Computed values

[HISS] monoclinic HfO₂ (space group P2₁/c, no. 14), Ca_Hf-Hᵢ complex, net spin 1 μB at charge +2 and 0 μB at charge +1 (remark: the same atoms are lower as another defect; such values missed their lab check): vertical emission energy for radiative capture of an electron by the defect in charge state +2 = 4.33 eV
[DD-r²SCAN] m-ZrO₂, Nᵢ, net spin 1 μB at charge +2 and 0 μB at charge +1 (remark: such values missed their lab check): vertical emission energy for radiative capture of an electron by the defect in charge state +2 = 1.39 eV, vertical optical transition energy for electron ionization at q = +1 = 5.32 eV